{"formula": "amorphous InGaZnO4 (cooled at 3 K/ps)", "case": "metal with the most spin at an O vacancy (charge +1)", "xc": "LAK on r2SCAN geometries", "remark": "not checked against measurements; a learned potential made the glass; the isotropic part lacks core polarization; such forms are almost never the stable ones; most sites may ionize in a larger cell", "isotropic ¹¹⁵In hyperfine coupling (mean over 11 sites where that is In) [MHz]": 3388, "minimum isotropic ¹¹⁵In hyperfine coupling constant among 11 sites where that atom is In [MHz]": 1342, "maximum ¹¹⁵In a_iso across the 11 sites where that metal is indium [MHz]": 6641, "scatter (1σ) of the isotropic ¹¹⁵In hyperfine coupling (over 11 sites where that is In) [MHz]": 1501, "isotropic ¹¹⁵In hyperfine coupling (mean over the 4 sites where it's bonded to 4 O) [MHz]": 3493, "isotropic ¹¹⁵In hyperfine coupling (mean over the 6 sites where it's bonded to 5 O) [MHz]": 2775}